DFT results

HgAl2S3 (space group P-3m1, trigonal), (0001) face; r2SCAN; work function: 7.63 eV
Fe9Zn (space group R-3m, rhombohedral), (01-18) face; r2SCAN; work function: 3.78 eV
ZrPt5Al (space group P4/mmm, tetragonal), (112) face; PBEsol; work function: 5.14 eV
Fe8Ga (space group R-3, rhombohedral), (2-1-13) face; r2SCAN; work function: 4.75 eV
HfW4C5 (space group P6_3/mmc, hexagonal), (10-12) face; r2SCAN; work function: 4.88 eV
ZnTi3N2 (space group P63/mmc), (10-12) surface; r2SCAN; work function: 3.42 eV
rock-salt yttrium antimonide, (100) face; r2SCAN+rVV10; work function: 4.12 eV
ScTa2C3 (space group Immm, orthorhombic), (130) face; r2SCAN; work function: 3.62 eV
L12 GdAl3, (210) face; r2SCAN; work function: 3.38 eV
HfBe2 (space group P6/mmm, hexagonal), (10-11) face; r2SCAN; work function: 3.92 eV
L12 YPd3 (space group Pm-3m), (110) surface; r2SCAN; work function: 4.02 eV
CuTe (copper monotelluride) (space group R-3m, rhombohedral), (0001) face; r2SCAN+D4; work function: 5.67 eV